Simulation summary

Calculations on Mn2Ti7Ag2O19 (space group C2/m, no. 12) with PBE+U yield a formation enthalpy of -2.79 eV/atom.
Calculations on Ir3Al (space group Pm-3m) with r²SCAN yield a formation enthalpy of -0.37 eV/atom.
Calculations on In3PAs2 (space group P3m1, no. 156) with LDA yield a formation enthalpy of -0.20 eV/atom.
Calculations on MnLi2F6 (space group P-31c, no. 163) with PBEsol yield a formation enthalpy of -2.68 eV/atom.
With SevenNet-0 (machine-learned potential), we obtain for B4AlNSb4 (space group R3m, no. 160) a formation enthalpy of 0.15 eV/atom.
Calculations on In4PAs2Sb (space group Pmm2, no. 25) with LDA yield a formation enthalpy of -0.17 eV/atom.
Calculations on Hf2PbBaO6 (space group Cm, no. 8) with r²SCAN (remark: doubtful) yield a formation enthalpy of -3.30 eV/atom.
With r²SCAN, we obtain for FeCrBSb (space group Pmn2_1, no. 31) (remark: doubtful: it includes the strain energy of another functional's geometry) a formation enthalpy of 0.28 eV/atom.